Simulation summary

WC run on orthorhombic ordered Cd₀.₇₅Zn₀.₂₅Te (Cmmm, orthorhombic) finished: computed band gap = 0.00 eV
HSE06 run on trigonal ordered Hg₀.₅Cd₀.₅S (P3m1, trigonal), at the lattice parameters of HgZnS₂ finished: computed band gap = 1.35 eV
revPBE+D3(BJ) run on monoclinic silica (C2/c, monoclinic), +3% strain along the [001] axis, no transverse cell relaxation finished: computed band gap = 6.00 eV; vs experiment: unstrained SiO2 (phase not stated): band gap 9.0 eV (300 K)
PBEsol run on cubic AgInFe₄O₈ (F4̄3m, cubic) (remark: not the ground state) finished: computed band gap = 0.00 eV
rSCAN run on rhombohedral LaYSc₂O₆ (R32, rhombohedral), under an applied pressure of 4 GPa finished: computed band gap = 4.53 eV
HSE06+D3(BJ)-ATM run on tetragonal lanthanum arsenate (I4₁/amd, tetragonal), under an applied pressure of 16 GPa finished: computed band gap = 6.43 eV
PBE0 run on trigonal SnZrSSe₃ (P3m1, trigonal), at the lattice parameters of SnGeSSe₃ finished: computed band gap = 1.53 eV
HSE06+D3(BJ) run on cubic cesium lead bromide, under an applied pressure of 3 GPa finished: computed band gap = 1.47 eV